Formula & Space group & System & Theory & Remark & Result \\
\hline
tetragonal tungsten trioxide & P4/ncc, no. 130 & +1.5% uniaxial strain along [110] & PET-OMAD-S (machine-learned potential) & - & wavenumber of the lowest-lying optical phonon at the Brillouin zone centre (negative if imaginary) -150.7 1/cm \\
NbFeIrNi & P2/m & - & r²SCAN & - & DOS near E_F (about ±0.4 eV) 0.475 states/eV per atom; spin polarization near the Fermi level -41.65 %; max. Γ phonon freq. (computed cell) 257.1 1/cm; maximum atom-resolved spin moment 2.459 Bohr magnetons \\
triclinic AlAu₂InS₂Se₂ & P1, no. 1 & - & r²SCAN & doubtful & orientationally averaged effective hole mass (harmonic average) 0.808 m0 \\
tetragonal intermetallic MoRu₃Al₂ & P4/mmm, no. 123 & - & LDA & - & DOS near E_F (about ±0.4 eV) 0.638 states/eV per atom \\